formula; symmetry; case; theory; remark; result
AuScO3; Cmmm, #65; neutral Au vacancy (V_Au) (site 2 of 2), relative to the pure elements, supercell of 30 atoms; vdW-DF2; doubtful: it includes the strain energy of another functional's geometry; defect formation enthalpy ΔH_f 3.65 eV
V2Rh3; Immm; (001) surface, 6.9 Å film; GGA-PBEsol; -; E_vac − E_F 4.30 eV